Calculated properties

| compound | symmetry | case | functional | remark | result |
|---|---|---|---|---|---|
| alpha-quartz GeO2 | P3121 | interstitial H next to interstitial H, charge 0 | r2SCAN meta-GGA | such values missed their lab check | Ge 2p binding-energy shift from the defect-free crystal in the initial-state approximation (average of 2 atoms 3.1 Å from the defect center) 0.01 eV; ΔEB(Ge 2p) w.r.t. perfect bulk (initial-state approx., 1 atom, 3.6 Å from defect center) -0.04 eV; O 1s binding-energy shift from the defect-free crystal in the initial-state approximation (average of 2 atoms 4.6 Å from the defect center) -0.04 eV; ΔEB(O 1s) w.r.t. perfect bulk (initial-state approx., 1 atom, 5.0 Å from defect center) -0.05 eV |
| zinc blende Si0.5Ge0.5 | - | copper substituting for silicon, ordered alloy, q = -3 | r2SCAN meta-GGA | such values missed their lab check; one k-point can split like atoms by about 0.3 eV | initial-state Ge 2p core-level binding energy shift relative to the pristine crystal, averaged over 3 atoms at 2.3 Å from the defect center (lower value of 2 inequivalent site types at that distance) -1.62 eV; initial-state Ge 2p core-level shift (CLS, binding-energy scale) from pristine bulk for one atom in the shell 2.3 Å from the defect center, higher in value of the shell's 2 site classes -1.56 eV |